Computed values

compound, symmetry, method, result
Cu2SiSe3, Imm2, DFT (r2SCAN), field gradient Vzz (Cu) 1.68 ×10²¹ V/m²; field gradient's asymmetry (Cu) 0.14; quadrupole coupling size (Cu) 8.95 MHz; highest NQR line (Cu) 4.49 MHz; field gradient Vzz (Si) -3.26 ×10²¹ V/m²; field gradient's asymmetry (Si) 0.51
intermetallic Mn2FeIr9, P4/mmm, DFT (r2SCAN), field gradient Vzz (Mn) -1.33 ×10²¹ V/m²; field gradient's asymmetry (Mn) 0.00; quadrupole coupling size (Mn) 10.6 MHz; highest NQR line (Mn) 3.18 MHz; field gradient Vzz (Fe) -0.89 ×10²¹ V/m²; field gradient's asymmetry (Fe) 0.00
FeNi2PtN, P4/mmm, DFT (r2SCAN), field gradient Vzz (N) -0.84 ×10²¹ V/m²; field gradient's asymmetry (N) 0.00; quadrupole coupling size (N) 0.414 MHz; highest NQR line (N) 0.311 MHz
RbPaN2 (rubidium protactinium nitride), R-3m, DFT (r2SCAN), field gradient Vzz (Rb) -13.4 ×10²¹ V/m²; field gradient's asymmetry (Rb) 0.00; quadrupole coupling size (Rb) 43.2 MHz; highest NQR line (Rb) 21.6 MHz; field gradient Vzz (Pa) 84.7 ×10²¹ V/m²; field gradient's asymmetry (Pa) 0.00
intermetallic LaZn4, I4/mmm, DFT (r2SCAN), field gradient Vzz (La) 7.66 ×10²¹ V/m²; field gradient's asymmetry (La) 0.00; quadrupole coupling size (La) 38.2 MHz; highest NQR line (La) 8.18 MHz
Tl4AtCl3, Cmmm, r²SCAN+rVV10, field gradient Vzz (At) 4.72 ×10²¹ V/m²; field gradient's asymmetry (At) 0.80
ordered Sc2ZnIn0.5Ga0.5, R-3m, DFT (r2SCAN), field gradient Vzz (Zn) -0.01 ×10²¹ V/m²; field gradient Vzz (In) 0.20 ×10²¹ V/m²; field gradient's asymmetry (In) 0.00; quadrupole coupling size (In) 3.70 MHz; highest NQR line (In) 0.617 MHz; field gradient Vzz (Ga) -0.22 ×10²¹ V/m²
intermetallic TiAu2Zn6, C2/m, DFT (r2SCAN), field gradient Vzz (Ti) -1.23 ×10²¹ V/m²; field gradient's asymmetry (Ti) 0.34; quadrupole coupling size (Ti) 7.34 MHz; highest NQR line (Ti) 1.55 MHz
Sr6Ag2Al, Fmmm, DFT (r2SCAN), field gradient Vzz (Ag) 0.57 ×10²¹ V/m²; field gradient's asymmetry (Ag) 0.58; field gradient Vzz (Al) -0.29 ×10²¹ V/m²; field gradient's asymmetry (Al) 0.05; quadrupole coupling size (Al) 1.02 MHz; highest NQR line (Al) 0.307 MHz
Rb2K2ZnP2 (rubidium potassium zinc phosphide), R-3m, r²SCAN+rVV10, field gradient Vzz (Rb) -0.032 ×10²¹ V/m²; field gradient's asymmetry (Rb) 0.00; quadrupole coupling size (Rb) 0.102 MHz; highest NQR line (Rb) 0.051 MHz; field gradient Vzz (K) 3.24 ×10²¹ V/m²; field gradient's asymmetry (K) 0.00
Fr2MnV2O6Br2, Cmm2, r²SCAN+U, field gradient Vzz (V) 3.72 ×10²¹ V/m²; field gradient's asymmetry (V) 0.93; quadrupole coupling size (V) 4.68 MHz; highest NQR line (V) 0.909 MHz
In2SnTe (indium tin telluride), I-42d, r²SCAN+rVV10, field gradient Vzz (Te) 1.41 ×10²¹ V/m²; field gradient's asymmetry (Te) 0.00